DFT results

Compound  Symmetry  System  Theory  Remark  ΔE_f [eV]
La2AgCu3As4  P-4m2  neutral Cu vacancy (4-fold site), 30-atom cell, from the pure elements  DFT-r2SCAN  doubtful  -0.31
calcium scandium sulfide (CaScS2)  R-3m, rhombohedral  neutral Sc vacancy defect (Vac_{Sc}), 28-site supercell, all Δμ = 0 relative to the elemental phases  PET-OMat-S (machine-learned potential)  -  1.45